ordered AuTe0.5S1.5 (Cc)
functional: r²SCAN
static dielectric constant κ: 10